First-principles data

GW (G0W0@PBEsol) gives CdSO4 (I-4) a theoretical electronic band gap of 6.43 eV. PBEsol+DMFT predicts that VPd3Se4 (P-43m, No. 215) has a theoretical electronic band gap of 0.00 eV. N12 predicts that TiNiAl2 (Cmcm, No. 63) (using the ScNiAl2 cell parameters) has a theoretical electronic band gap of 0.00 eV. DFT-PBEsol gives GaAl2As3 (P3m1, No. 156) (biaxial ε∥ = -2%, (10-10) plane) a theoretical electronic band gap of 1.04 eV. PBE0 gives HfSnS2Se2 (P-3m1) (-0.5% biaxial strain in the (0001) plane) a theoretical electronic band gap of 1.41 eV. DFT-r2SCAN gives Y3Ir2Zn (P4/mmm, No. 123) a theoretical electronic band gap of 0.00 eV. AM05 gives AlBN2 (P3m1, No. 156) (external pressure of 4 GPa) a theoretical electronic band gap of 4.03 eV. r2SCAN0 predicts that Ag3NbSe4 (P-43m) has a theoretical electronic band gap of 3.07 eV. DFT-HSE06 gives AcInSe2 (P21/m) (on the lattice of AcInTe2) a theoretical electronic band gap of 1.90 eV. r2SCAN0 gives CaGeTe2 (R-3m, No. 166) (external pressure of 2 GPa) a theoretical electronic band gap of 2.75 eV. DD-r2SCANH gives ZrTaO4F (P2221, No. 17) a theoretical electronic band gap of 5.87 eV. HISS gives HfGa2 (P6/mmm, No. 191) a theoretical electronic band gap of 0.00 eV. DFT-r2SCAN gives Ni2AlSi2 (P-3m1) a theoretical electronic band gap of 0.00 eV. In experiments on Ba2TeO (P4/nmm), the optical gap is 3.0 eV (approximate value). mTASK gives Ba2TeO (P4/mmm, No. 123) a theoretical electronic band gap of 2.07 eV. DFT (LDA) gives BaRh2Cd (R-3m, No. 166) a theoretical electronic band gap of 0.00 eV. DFT (LDA) gives ZnBiO2I (I4mm) a theoretical electronic band gap of 1.33 eV.